First-principles data

Formula, Symmetry, Case, Functional, Remark, Result
zinc-blende GaAs, "F-43m, #216", "Bi on the Ga site (Bi_Ga), spin-polarized, total moment 0 μB at charge state +2 and 1 μB at charge state +1", r2SCAN, "such barriers missed their lab check, and real ones can be far lower", "ΔEb for e⁻ capture (Marcus), initial charge state +2 1.31 eV; classical hole-capture energy barrier from the crossing of the configuration-coordinate curves, initial charge +1 0.00 eV; ΔEb for h⁺ capture (Marcus), initial charge state +1 0.00 eV"
a-In–Ga–Zn–O with cation ratio In:Ga:Zn = 3:2:1, -, "O atom (bonded to 3 In; to 4 In without the defect; 3.88 Å from the defect) at interstitial H (charge -1; as a hydroxyl; nearest metals In at 2.6 Å, Ga at 2.6 Å, In at 2.6 Å, In at 2.6 Å and Ga at 2.9 Å)", r2SCAN, "such values missed their lab check; a learned potential made the glass; it may ionize in a larger cell; metals trap two of the electrons, and in HSE06 such forms are almost never as stable as charge +1", oxygen-17 quadrupolar coupling C_Q 3.79 MHz; asymmetry ηQ of the quadrupole coupling tensor 0.31
cation-codoped polar orthorhombic Hf0.5Zr0.5O2 containing Ba (3.12% of cation sites) and W (3.12% of cation sites), -, "cell and ions relaxed to zero stress, single Hf15Zr15BaWO64 SQS cell, single-domain state, 1 along the long axis, 3 along P measured from the fluorite phase", r2SCAN, not checked against measurements, piezoelectric stress coefficient e33 -1.89 C m⁻²; piezoelectric stress coefficient e31 -3.31 C m⁻²; piezoelectric stress coefficient e32 -1.96 C m⁻²; piezoelectric stress coefficient e15 -0.47 C m⁻²; piezoelectric stress coefficient e24 0.69 C m⁻²
CO adsorbed on Hf/N-terminated HfN(100), -, -, rev-vdW-DF2, -, nearest surface Hf distance from adsorbate C 2.24 Å; d(C–O) in the adsorbate 1.16 Å
gas-phase dissociative ionization e⁻ + W(CO)5(NMe3) → W(CO)4(NMe3) + CO⁺ + 2 e⁻, -, -, ωB97M-V//ωB97X-D3(BJ), not checked against measurements, thermodynamic energy threshold E_thr at 0 K 15.86 eV
"Si0.5Ge0.5(100) slab with one Si-bound OH and one Ge-bound H per dimer, alternating between the two sides of the row", -, "B atom (bonded to 3 F, and to O of the surface) of intact adsorbed BF3, areal coverage of 0.82 per square nanometer", r2SCAN on r2SCAN+rVV10 geometries, one random arrangement of the alloy, "Bader charge on B in the ground state 2.46 e; final-state Bader charge of B, including the core-hole charge 2.33 e; Bader electrons gained by the adsorbate upon core-hole creation (overestimates the charge transfer) 0.41"
pristine m-HfO2(001), -, "ordered monolayer of the carboxylic acid C7HF5O2 (R-COOH → RCOO* + H*, R = pentafluorophenyl, H* on a surface anion)", r2SCAN+rVV10 on rev-vdW-DF2 geometries, "not checked against measurements; the surface may rebuild to a lower form; a small difference, which magnifies errors; at one density or more, includes a rearrangement of the surface", ΔE_rxn per additional molecule for a coverage change from 2.53 to 3.79 nm⁻² (exothermic if negative) -2.7 eV
HBr adsorbed on Al-terminated D023-ZrAl3(110), -, -, rev-vdW-DF2, this method missed its lab check on binding energies, Gibbs free energy change on adsorption (harmonic) at 200 °C and 10 Pa 0.69 eV; Gibbs free energy change on adsorption (harmonic) at 300 °C and 10 Pa 0.89 eV; Gibbs free energy change on adsorption (harmonic) at 400 °C and 10 Pa 1.09 eV
a free-standing (001) film of 6 cation layers cut from tetragonal (P42/nmc) Hf0.5Zr0.5O2, -, "indexed on a 3.6 × 3.6 × 5.2 Å cell, Hf and Zr in alternate planes, with 2 × (O replaced by 2 F) on each face per 26 Å² cell", r2SCAN+rVV10, not checked against measurements; it may have no barrier to the lower form; only metastable, "surface stress σs parallel to the 5.06 Å side of the cell (+ tensile, − compressive) -0.70 N/m; surface stress perpendicular to the 5.06 Å cell edge (tensile positive) -5.91 N/m; magnitude of the surface stress fxy (x along the 5.06 Å cell edge) 0.35 N/m"
GaP, "F-43m, #216", "interstitial Cu at the P core of the 30° Shockley partial, Burgers vector 1/6⟨112⟩, line along ⟨110⟩, glide plane (111), core structure: glide set, with its core atoms paired along the line, one defect per 15.4 Å of line", HSE06 on r2SCAN geometries, "the same calculation in r2SCAN missed its lab check in Si; includes the potential of a charged line, which depends on the cell", "Eb to the dislocation (Eb > 0 attractive), EF at midgap, q_core = -1, q_bulk = +1 1.39 eV; defect–dislocation binding energy for q = +1, positive for attraction 0.03 eV; defect–dislocation binding energy for q = -1, positive for attraction 3.29 eV"
splitting of chemisorbed AlH(CH3)2 into adsorbed Al(CH3)2 and a hydrogen adatom on Al-terminated NiAl(100), -, -, RPBE//rev-vdW-DF2, -, activation energy (Ea) relative to the adsorbed reactant state 0.42 eV; transition-state energy relative to the gas-phase reactant -1.05 eV
gas-phase protolysis Ni(acac)2 + CH3CH(CH3)OH → Ni(CH3CH(CH3)O)(acac) + Hacac, -, "Hacac: acetylacetone (enol), acac: acetylacetonate", PW6B95-D3(BJ)//ωB97X-D3(BJ), the same calculation in ωB97M-V missed its lab check on transition metals' reaction enthalpies; a ground state's spin is unsure, heat of reaction ΔH at 298 K 98.9 kJ/mol
interstitial-type Ga defect near the boundary of non-crystalline HfO2 on non-crystalline In3GaZn2O8, -, "0.0 Å into the amorphous In3GaZn2O8 from interface 2, bonded to 4 O at charge +3, bonded to 1 Ga + 3 O at charge +1", HISS, one site in one model; shallow levels aren't counted; includes a wider rearrangement of the stack, thermodynamically stable charge state for all Fermi levels in the gap of amorphous In3GaZn2O8 3 e
polar orthorhombic (Pca21) Hf0.5Zr0.5O2 with Y on 3.12% of the cation sites and H on 1.56% of the anion sites, -, "stress-free, one quasi-random Zr16Hf15YO63H cell", r2SCAN+rVV10, -, average bond distance of Zr to its bonded neighbors 2.145 Å
bare germanium (001) surface with a 2×1 reconstruction, -, "band of the Si-H stretch of SiH2 bonded to C and Ge (2 modes per cell) at the reacting site after the step SiH3CH3(g) → SiH2CH3* + H* (at the two atoms of one dimer (bare Ge and bare Ge)), A_cell = 2.6 nm²", PBEsol, not checked against measurements; the product may have lower forms, out-of-plane IR intensity per cell 19 km/mol
clean amorphous Al2O3 surface, -, "F atom (bonded to Al of the surface) of reacted WF6 (split into F5W (on Al and O) and F (on Al)), areal coverage of 0.90 per square nanometer", HSE06 ΔSCF on r2SCAN+rVV10 geometries, "its lab check passed, but had no case like this; one small patch, and a learned potential made the glass; other products may be lower", "F 1s core ionization energy (relative to the vacuum level of the surface with no adsorbate, calibrated using one experimental peak) 690.44 eV"
oxygen vacancy in amorphous gallium–zinc oxide (Ga:Zn atomic ratio 5:1), -, "EF at the CBM, referenced to ½O2", HISS, a learned potential made the glass; not checked against measurements, "standard deviation of the formation energy over sites, charge state +2 0.66 eV"
clean Ir(111), -, "band of the symmetric C-H stretch of CH2 bonded to C and Zn (one mode per cell) at the reacting site before the step ZnEt* → Zn* + Et* (earlier: ZnEt2 dissociates at its bond to Et), A_cell = 1.0 nm²", rev-vdW-DF2, such values missed their lab check in r2SCAN+rVV10, vibrational frequency in the harmonic approximation 2941 cm⁻¹
TiAlN2, I41/amd, "Cl trapped at a vacancy of Al, Cl next to 6 N and 3 Ti and 1 Al, one Ti atom moved from its own site to a site of Al, including the vacancy's formation, Cl taken from HCl with release of H2, removed Al referred to the pure element", RPBE on rescaled r2SCAN geometries, not checked against measurements, E_sol (no ZPE) 7.59 eV; solution energy E_sol with r²SCAN ZPE 7.61 eV
"cerium-doped α-Ga2O3 (R-3c), 3.12% Ga-site substitution, 1.3×10²¹ cm⁻³", -, "neutral dopants in a periodic supercell, undoped r2SCAN lattice parameters, without SOC", LAK on r2SCAN geometries, "not checked against measurements; one dopant per cell can't show mixed charge states; dopant states pin the Fermi level, so the carrier count is an estimate", free-electron-to-donor ratio n/ND 0.07
the gas-phase protolysis Cu(dmap)2 + CH3OH → Cu(CH3O)(dmap) + Hdmap, -, "Hdmap: 1-dimethylamino-2-propanol, dmap: 1-dimethylamino-2-propoxide", PBE0-D3(BJ)//ωB97X-D3(BJ), the same calculation in ωB97M-V missed its lab check on transition metals' reaction enthalpies, heat of reaction ΔH at 298 K 85.1 kJ/mol
diamond cubic Si, -, "substitutional B dopant adjacent to a substitutional Au dopant (B_Si–Au_Si), spin-polarized, total moment 1 μB at charge state +1 and 2 μB at charge state 0", HISS + one-dimensional multiphonon theory with HSE06 coupling, "the spin is unsure; from an extrapolated curve; such values missed their lab check badly, and real capture can be far faster", "σp (direct multiphonon, 300 K, q = 0) 1.1e-15 cm²"
a-HfO2/1L-WSe2 heterostructure, -, Se atom (bonded to 3 W at 2.50 Å; 3.5 Å from the defect's centre; 1.4 Å into the monolayer WSe2 from the other interface) at a Se vacancy (charge -1; spin moment 1 μB; 1.6 Å into the monolayer WSe2 from the interface) in a stack, HSE06 on HSE06+D3(BJ) geometries, one small model of the interface, IAO partial charge on Se in the ground state -0.15 e
"aqueous cleavage of the Si-O bond of Si-OH at a corner of the cube Si8O12, whose other corners bear H (a cluster model of SiO2) by H3PO4", -, "with 3 extra explicit water molecules and 1 M etchant, via an associative route", LC-ωPBE-D3(BJ)/SMD//B3LYP-D4, this method missed its lab check, "Gibbs free energy of the reactant complex relative to the separated reactants at 25 °C 12.3 kJ/mol; activation free energy from the separated reactants to the first transition state (Si–O bond formation) at 25 °C 60.3 kJ/mol; relative free energy ΔG of the adduct IM1 at 25 °C (separated reactants taken as zero) 52.4 kJ/mol; G(INT2, adduct) − G(separated reactants) at 25 °C 65.5 kJ/mol; ΔG(TS3, Si–O cleavage) vs. separated reactants at 25 °C 69.6 kJ/mol; ΔG of the product complex vs. separated reactants (25 °C) 12.0 kJ/mol"
the transition state of the gas-phase ligand exchange MoBr4 + BCl3 → MoBr3Cl + BBrCl2, -, "triplet path, step 2 of 2", ωB97X-D3(BJ), -, imaginary frequency ν‡ (absolute value) 136 cm⁻¹; net Hirshfeld charge on the first reactant moiety 0.09 e; total spin population on the atoms of the first reactant 1.94
an N vacancy with added F near the interface of Al2O3 on Al0.25Ga0.75N(0001), -, "4.0 Å into the Al0.25Ga0.75N from interface 1, the Ga face, (0001), of Al0.25Ga0.75N against Al2O3", HSE06, one site in one model, "integrated spin density in charge state +1 1 Bohr magnetons; distance from the F atom to its nearest bonded neighbor, Al, in the +1 charge state 1.835 Å; intrinsic atomic orbital (IAO) partial charge of F in charge state +1 -0.47 e; largest Hirshfeld atomic magnetic moment, on Ga, in charge state +1 0.24 Bohr magnetons"
clean TiN(100), -, "ordered monolayer of the carboxylic acid C12H24O3 (R-COOH → RCOO* + ½ H2, R = 11-hydroxyundecyl), 1-molecule cell, 3.74 molecules/nm²", rev-vdW-DF2, this kind of calculation missed its lab check; such changes were mostly too negative, ΔΦ 0.61 eV
single Re adatom on α-cristobalite SiO2(101) with 4.9 single silanols per nm², -, prior to any reaction with the substrate, r2SCAN+rVV10, this method missed its lab check; rests on an intact structure that is metastable against reacting with the surface, Eb = E_slab + E_atom − E_slab+atom 0.43 eV
reaction CH3OH* → CH3O* + H* on Si-terminated ZrSi2(021) (axes c < a < b), -, -, rev-vdW-DF2, -, "O–H distance in the transition state, breaking bond 1.28 Å; magnitude of the TS imaginary frequency with the slab atoms held fixed 1274 cm⁻¹; total net Bader charge of the adsorbed species in the TS geometry -0.43 e; zero-point energy correction to the forward activation energy -0.19 eV"
a-In–Ga–Zn–O with cation ratio In:Ga:Zn = 1:4:1, -, "O atom (bonded to 2 Ga and 1 Zn; 3.82 Å from the defect) at an O vacancy (charge +2; the missing O was bonded to 2 Ga and 1 Zn; nearest metals Ga at 2.1 Å, Ga at 2.4 Å, Ga at 2.8 Å, Ga at 3.0 Å and Zn at 3.2 Å)", r2SCAN, such values missed their lab check; a learned potential made the glass, oxygen-17 quadrupolar coupling C_Q 4.73 MHz; asymmetry ηQ of the quadrupole coupling tensor 0.47
first intermediate in the aqueous cleavage of the Ti-O bond of Ti(OH)3-OTi(OH)3 (a cluster model of TiO2) by oxalic acid, -, "3 further explicit waters, etchant at 1 mol/L, a path on which the metal first binds the new group; at this point: with the bond whole and a new group other than water on the metal", ωB97M-V/SMD//B3LYP-D4, -, Wiberg bond order between the central Ti and the leaving O 0.98; IAO-derived charge of the titanium center 1.48 e; leaving O atom charge (IAO) -0.71 e
diamond (C), -, "substitutional Ge dopant adjacent to a substitutional Al dopant (Ge_C–Al_C), charge +1, atom: C with 3 C at 1.51 to 1.53 Å and 1 Ge at 1.82 Å, 1.8 Å from the defect", PBEsol ΔSCF on r2SCAN geometries, such values missed their lab check; one k-point can split like atoms by about 0.3 eV, C 1s BE shift vs. pristine crystal -0.50 eV